Calculated properties

crystal	symmetry	functional	formation energy [eV atom⁻¹]
ScAlIn	F-43m	DFT-r2SCAN	-0.21